Compound, Symmetry, Case, Method, Result
TaFeRhZn, F-43m, "W_Ta, 1 in 8", r²SCAN, electronic DOS in a window of about ±0.4 eV centered on the Fermi energy 0.436 states/eV per atom
ScW2Fe9, R-3m, -, v2-sregTM, electronic DOS in a window of about ±0.4 eV centered on the Fermi energy 1.052 states/eV per atom; spin polarization P close to the Fermi level -0.89 %; largest on-site spin moment 2.031 μ_B
Ni3AuBi8, R-3, -, r²SCAN, electronic DOS in a window of about ±0.4 eV centered on the Fermi energy 0.456 states/eV per atom
Cd3HgO4, Pmmm, -, rev-vdW-DF2, electronic DOS in a window of about ±0.4 eV centered on the Fermi energy 0.202 states/eV per atom